Computed values

- HfZrO4 [Pc], W–Si defect pair (WHf–SiHf), polar orthorhombic phase, Hf and Zr in alternate (001) planes, charge 0, spin 1, about C1 symmetry, nucleus: O with 1 W at 1.97 Å and 2 Zr at 2.01 to 2.11 Å, 1.97 Å from the atom with the most spin: HSE06 isotropic hyperfine parameter a for ¹⁷O 2.07 MHz, anisotropic ¹⁷O hyperfine coupling constant b (A∥ = a + 2b) -2.89 MHz, ¹⁷O CQ -2.48 MHz, ηQ 0.75, net unpaired spin inside the atomic Voronoi polyhedron 0.071 electrons, s contribution to the site's PAW-sphere spin magnetisation -0.001 electrons
- a-InGaZnO (In:Ga:Zn = 1:1:4), interstitial H (charge +1): r²SCAN (remark: not checked against measurements; a learned potential made the glass; without the cell's charged background, about 0.2 eV higher per unit of positive charge; with the core hole its sign may differ; most sites include a lasting rearrangement of the glass) initial-state O 1s core-electron binding energy shift (ΔCEBE) from the same atoms in the defect-free host, averaged over non-hydroxyl O within 4 Å of the defect, mean of 23 sites sampled 0.07 eV, initial-state chemical shift of the O 1s binding energy (average for O up to 4 Å from the defect, OH groups excluded, relative to their own defect-free values, lower end of the range over 23 sites) -0.04 eV, initial-state chemical shift of the O 1s binding energy (average for O up to 4 Å from the defect, OH groups excluded, relative to their own defect-free values, upper end of the range over 23 sites) 0.16 eV
- InAs [F-43m], copper interstitial at a coherent twin boundary (CTB) lying on (111), twinned by rotation, not reflection, net charge +1: r²SCAN (remark: not checked against measurements) minimum segregation energy over sites in the planar fault, for the side of the polar fault on which the defect has the lower energy, negative if bound to the fault -0.021 eV
- a-InGaZnO (In:Ga:Zn = 2:1:3), O atom (bonded to 4 In; 3.92 Å from the defect) at an O vacancy (charge +2; the missing O was bonded to 2 In and 1 Zn; nearest metals Zn at 2.1 Å, In at 2.4 Å, In at 2.8 Å, Zn at 3.1 Å and Zn at 3.1 Å): LAK on r²SCAN geometries (remark: such values missed their lab check; a learned potential made the glass; includes a lasting rearrangement of the glass) ¹⁷O quadrupolar coupling constant C_Q -1.41 MHz
- a-InGaZnO (In:Ga:Zn = 2:3:1), O atom (neighbours Ga at 1.80 Å (which has 4 O), Ga at 1.85 Å (4 O), In at 2.28 Å (5 O); 3.38 Å from the defect) at an O vacancy (charge +2; the missing O was bonded to 1 In and 2 Ga; nearest metals Ga at 2.4 Å, In at 2.5 Å, Ga at 3.4 Å, In at 3.4 Å and Ga at 3.4 Å): HSE06 on r²SCAN geometries (remark: such values missed their lab check; a learned potential made the glass; includes a lasting rearrangement of the glass) ¹⁷O quadrupolar coupling constant C_Q 3.62 MHz, asymmetry parameter η of the electric field gradient tensor 0.17
- fifth intermediate in the aqueous cleavage of the Si-O bond of Si(NH2)(OH)2-OSiH3 (a cluster model of silicon oxynitride) by H3PO4 with H3O⁺, 3 further explicit waters, etchant at 1 mol/L, its parts already together, associative path; at this point: adduct: B3LYP-D4/C-PCM r(Si–O_leaving) 1.933 Å
- m-HfO2 (space group P21/c) with uncompensated oxygen vacancies at 3.12% of oxygen sites, clamping: polar-phase (001) plane at +2% biaxial strain, orientation: lowest in energy for this phase, cell: Hf32O62: r²SCAN (remark: not checked against measurements) relative energy (polar Pca2_1 film = 0) -84.9 meV per formula unit
- reaction Rh(acac)(cod)* + O* → Rh(acac)* + cyclo[CH(O)CH2CH2CHCHCH2CH2CH]* on Rh(100), acac: acetylacetonate, cod: 1,5-cyclooctadiene: harmonic transition-state theory on RPBE//rev-vdW-DF2 (remark: close to its periodic image, so may depend on the cell's size; only an estimate, as no saddle converged) lg(kf/s⁻¹) at 200 °C, site-normalised, unit coverages -12.0, lg(kf/s⁻¹) at 300 °C, site-normalised, unit coverages -7.6, lg(kf/s⁻¹) at 400 °C, site-normalised, unit coverages -4.6, common logarithm of the rate constant of the back reaction in s⁻¹ per site, at 300 °C and unit coverages -1.4
- gas-phase dissociation NbPhCl4 → NbPhCl3 + Cl: B2GP-PLYP-D3(BJ)//ωB97X-D3(BJ) (remark: not checked against measurements) bond strength (BDE, 0 K) 3.23 eV
- gas-phase reaction Hf(CH3O)3Cp + Si(OH)(CH3)(OSiH3)2 → Hf(OSi(CH3)(OSiH3)2)(CH3O)2Cp + CH3OH, second reactant: a molecular model of a silanol beside a methyl; surface modeled: a low-k organosilicate: ωB97M-V//ωB97X-D3(BJ) (remark: not checked against measurements) reaction free energy ΔG at 100 °C and 1 bar -18.6 kJ mol⁻¹, reaction free energy ΔG at 200 °C and 1 bar -13.4 kJ mol⁻¹, reaction free energy ΔG at 300 °C and 1 bar -8.1 kJ mol⁻¹, reaction free energy ΔG at 400 °C and 1 bar -2.9 kJ mol⁻¹
- 2H-MoTe2, Li-on-Mo substitution (LiMo), best-case growth conditions for incorporation, μ_Li = -1.77 eV and μ_Mo = -0.92 eV with the elemental standard states as zero: r²SCAN+rVV10 with HSE06 band edges (remark: not converged with the cell's size; not checked against measurements) formation energy in the +1 charge state with the Fermi level at the valence band maximum 3.23 eV
- reaction Ru(hfac)2(CO)2* → Ru(hfac)(CO)2* + hfac* on Ru(0001) precovered with 0.6 hfac per nm², 1.59 nm² cell, hfac: hexafluoroacetylacetonate: harmonic transition-state theory on r²SCAN+rVV10//rev-vdW-DF2 (remark: the same calculation in rev-vdW-DF2 missed its lab check on clean surfaces' barriers; an adsorbed state may be short-lived; DFT didn't follow the whole path; may be too fast, as any rise to the separated fragments isn't counted) log10 of the rate constant of the forward reaction in s⁻¹ at 200 °C -0.3, log10 of the rate constant of the forward reaction in s⁻¹ at 300 °C 2.2, log10 of the rate constant of the forward reaction in s⁻¹ at 400 °C 4.0